{"formula": "splitting of the Si–N linkage of SiH(OH)₂-NHSiH₃ (a molecular model of silicon nitride) by a pair of HF molecules in aqueous media", "case": "associative mechanism, 3 additional explicit waters, preformed etchant complex at 1 mol/L", "xc": "LC-ωPBE-D3(BJ)/SMD//B3LYP-D4", "remark": "this method missed its lab check", "Gibbs energy of the reactant complex relative to the separated reactants (25 °C) [kJ/mol]": 25.8, "Gibbs energy of the first transition state relative to the separated reactants (Si-F forms, 25 °C) [kJ/mol]": 48.1, "Gibbs energy of the intermediate relative to the separated reactants (adduct, 25 °C) [kJ/mol]": -10.4, "Gibbs energy of the product complex relative to the separated reactants (25 °C) [kJ/mol]": -45.0}
{"formula": "breaking of the Sn-O bond by aqueous F⁻ in tin silicate modeled as the cluster Sn(OH)₃-OSi(OH)₃", "case": "1 M etchant, 3 more waters treated explicitly, bond from the metal to the incoming group forms first", "xc": "ωB97M-V/C-PCM//B3LYP-D4", "remark": "this method missed its lab check; includes the metal's uptake of water; the metal may hold too few waters; forms with a further bridge, which can be much lower, were left out", "Gibbs energy of the reactant complex relative to the separated reactants (25 °C) [kJ/mol]": -69.4}
{"formula": "Si–H oxidation in Si(SiH₃)₃–H (Si model cluster) by HO₂⁻(aq)", "case": "reactants plus 4 explicit H2O, etchant conc. 1 M, multistep oxidative route", "xc": "LC-ωPBE-D3(BJ)/SMD//B3LYP-D4", "remark": "this method missed its lab check", "Gibbs energy of the reactant complex relative to the separated reactants (25 °C) [kJ/mol]": 31.8, "Gibbs energy of the first transition state relative to the separated reactants (Si-O forms, 25 °C) [kJ/mol]": 43.7, "Gibbs energy of the intermediate relative to the separated reactants (adduct, 25 °C) [kJ/mol]": 34.2, "Gibbs energy of the second transition state relative to the separated reactants (H-O forms, Si-H breaks and O-O breaks, 25 °C) [kJ/mol]": 122.8, "Gibbs energy of the product complex relative to the separated reactants (25 °C) [kJ/mol]": -402.7}
{"formula": "Si–O bond cleavage in the silicon oxynitride cluster model Si(NH₂)₂(OH)-OSiH₃ by H₂PO₄⁻ in aqueous solution", "case": "associative pathway, 3 additional explicit waters, etchant concentration 1 mol/L", "xc": "r²SCAN-D4/SMD//B3LYP-D4", "remark": "this method missed its lab check", "Gibbs energy of the reactant complex relative to the separated reactants (25 °C) [kJ/mol]": -0.4, "Gibbs energy of the first transition state relative to the separated reactants (Si-O forms and H transfer, 25 °C) [kJ/mol]": 24.1, "Gibbs energy of the intermediate relative to the separated reactants (adduct, 25 °C) [kJ/mol]": -33.6, "Gibbs energy of the second transition state relative to the separated reactants (Si-O breaks and H transfer, 25 °C) [kJ/mol]": 25.0, "Gibbs energy of the product complex relative to the separated reactants (25 °C) [kJ/mol]": 3.2}